compound	case	method	remark	work function of the uncoated surface [eV]
pristine Al(111)	ordered monolayer of C6H6O (R-OH → RO* + ½ H2, R = phenyl), 3.63 molecules/nm², 1 per cell	BEEF-vdW on rev-vdW-DF2 geometries	not checked against measurements	4.29
pristine Ir(111)	ordered monolayer of the sulfonic acid C18H38O3S (R-SO3H → RSO3* + ½ H2, R = octadecyl), 3.93 molecules/nm², 1 per cell	r2SCAN+rVV10 on rev-vdW-DF2 geometries	not checked against measurements	5.64
bare WC(0001), ending in W	ordered monolayer of the carboxylic acid C13H26O2 (R-COOH → RCOO* + ½ H2, R = dodecyl), 5.47 molecules/nm², 2 per cell	r2SCAN+rVV10 on rev-vdW-DF2 geometries	not checked against measurements	5.15
pristine Cu(110)	ordered monolayer of the phosphonic acid C4H11O3P (R-PO(OH)2 → RPO3H* + ½ H2, R = butyl), 3.19 molecules/nm², 2 per cell	BEEF-vdW on rev-vdW-DF2 geometries	not checked against measurements	4.66